Formula & Symmetry & Case & Functional & Result \\
\hline
Sr2GeSe2S2 & P21/m, #11 & - & r2SCAN+rVV10 & band gap pressure coefficient -44.1 meV/GPa; theoretical V(dE_g/dV) 1.72 eV; theoretical change in the smallest direct energy gap per unit volumetric strain 0.23 eV; bulk modulus B 38.9 GPa \\
TiMnLaSrO6 & P1, #1 & - & r2SCAN+U & ⟨V_Bader⟩(Sr) 15.3 Å^3; ⟨V_Bader⟩(La) 17.7 Å^3; ⟨V_Bader⟩(Mn) 7.5 Å^3; ⟨V_Bader⟩(Ti) 6.7 Å^3; ⟨V_Bader⟩(O) 12.3 Å^3 \\
ScAuZn & P-62m & - & r2SCAN & B_0 108 GPa \\
Al8Pd2Sr & C2/m, #12 & - & r2SCAN & shear modulus 50.2 GPa; E 127 GPa; Poisson's ratio 0.27; crystal density 4.31 g/cm^3; bulk modulus B 91.6 GPa; elastic anisotropy (universal index) 0.62 \\
Fe7MnCa2Sr6O24 & Cmm2, #35 & - & r2SCAN+U & DOS at the Fermi level 0.11 per eV per atom \\
Au7ZnAl2 & I4/mmm & - & r2SCAN & ε″ (interband, 3 eV) 5.8; ε″ (interband, 5 eV) 4.4 \\
Ta2CoSe5 & Cmcm, #63 & - & r2SCAN+rVV10 & local magnetic moment on Co 1.31 Bohr magnetons; local magnetic moment on Ta -0.14 Bohr magnetons \\
Al2CaTe4 & Cccm, #66 & - & HSE06 & theoretical bandgap 2.08 eV \\
Al2S3 & C2/m & - & r2SCAN & energy separation ΔE to the next valence band 0.04 eV \\
AlFe4Ge & Pmc21, #26 & - & r2SCAN & NN Fe–Al separation 2.42 angstrom; NN Fe–Ge separation 2.44 angstrom; distance between nearest iron atoms 2.48 angstrom \\
K4Au6S5 & P-62c & - & r2SCAN+rVV10 & shear modulus 9.4 GPa; E 25.2 GPa; Poisson's ratio 0.34; crystal density 6.42 g/cm^3; bulk modulus B 27.0 GPa; elastic anisotropy (universal index) 0.25 \\
ZnCo3Fe2 & Cmmm, #65 & - & r2SCAN & ε″ (interband, 0.5 eV) 27; ε″ (interband, 0.75 eV) 23; ε″ (interband, 1 eV) 15; ε″ (interband, 1.25 eV) 22; ε″ (interband, 1.5 eV) 26; ε″ (interband, 2 eV) 21 \\
IrPdSi & Pnma & - & r2SCAN & DOS at the Fermi level 0.53 per eV per atom \\
FeCoCaF6 & P42nm, #102 & - & r2SCAN+U & width of the fully spin-polarized energy window below the VBM 1.28 eV; opposite-spin conduction band edge above the CBM 0.66 eV \\
C12H17N3O7 & P-1, #2 & - & r2SCAN+rVV10 & average QTAIM charge of C 0.52 e; average QTAIM charge of H 0.32 e; average QTAIM charge of O -1.25 e; average QTAIM charge of N -0.98 e \\
SnSb2Te4 & Cmcm, #63 & 119Sn Mössbauer effect & r2SCAN+rVV10 & tin isomer shift referenced to SnO2 or CaSnO3 3.43 mm/s; ΔE_Q(Sn) -1.62 mm/s; V_zz(Sn) 19.4 ×10²¹ V/m²; EFG asymmetry parameter η at the Sn site 0.24 \\